CsHClF (#46)
functional: LDA
remark: doubtful: it includes the strain energy of another functional's geometry
formation enthalpy: -2.04 eV/atom

LiGaO$_2$ (#92)
functional: PBE
formation enthalpy: -2.02 eV/atom

TaNbAsP (Imm2)
functional: PET-OMAD-S (machine-learned potential)
formation enthalpy: -0.87 eV/atom

V$_2$Cl (#21)
functional: PBE
formation enthalpy: -0.16 eV/atom

SrAuSi3 (I4mm)
functional: r2SCAN
formation enthalpy: -0.37 eV/atom

Y2Ga2AlN5 (Cm)
functional: PBEsol
formation enthalpy: -0.97 eV/atom

ordered Mg$_{0.25}$Zn$_{0.5}$Hg$_{0.25}$Te (#121)
functional: PBE
remark: doubtful: it includes the strain energy of another functional's geometry
formation enthalpy: -0.46 eV/atom

TaVNb$_2$O$_{10}$ (#6)
functional: PBE
formation enthalpy: -2.56 eV/atom

Ta$_2$Nb$_3$CN$_4$ (#139)
functional: PBEsol
formation enthalpy: -1.03 eV/atom

Sn$_2$BiSb$_3$Te$_8$ (#6)
functional: rev-vdW-DF2
formation enthalpy: -0.20 eV/atom

Sr3TiMoO8 (R3m, rhombohedral)
functional: PBE
formation enthalpy: -2.77 eV/atom

Sr$_2$ZrNbO$_6$ (#225)
functional: MACE-MPA-0 (machine-learned potential)
formation enthalpy: -3.12 eV/atom